Computed values

When Ta5Sb4 [I4/m] (r2SCAN structure) is calculated with r²SCAN+SOC + Boltzmann transport with a constant mean free path (remark: the same calculation in r2SCAN missed its lab check; a component's sign depends on the scattering that is assumed), the ordinary R_H at 295 K (H ∥ a, low-field limit, negative if electron-like) is 1.40 ×10⁻¹⁰ m³/C, the low-field ordinary Hall coeff. (295 K, B ∥ c, n-type negative) is -14.4 ×10⁻¹⁰ m³/C and the low-field ordinary Hall constant at 295 K, averaged over field directions (positive if hole-like) is -3.87 ×10⁻¹⁰ m³/C.
When a Zn atom (bonded to 2 C, and to 2 Si and Ni of the surface) of intact adsorbed ZnMe2 on clean NiSi(010) slab (Miller indices referred to the Pnma cell with b shortest) (coverage 0.89 per nm²) is calculated with r²SCAN ΔSCF on r²SCAN+rVV10 geometries (remark: not checked against measurements; the thin slab distorts; the surface is metastable, as it has a lower form; at best metastable, as a reacted form is lower), the core-level Zn 2p3/2 binding-energy shift (relative to Zn bonded to 2 C in gaseous ZnMe2, after adding the adsorbate-free surface's work function) is -2.87 eV, the initial-state part of the Zn 2p3/2 shift (relative to Zn bonded to 2 C in gaseous ZnMe2, after adding the adsorbate-free surface's work function) is 0.84 eV and the final-state (screening) part of the Zn 2p3/2 shift (relative to Zn bonded to 2 C in gaseous ZnMe2, after adding the adsorbate-free surface's work function) is -3.71 eV.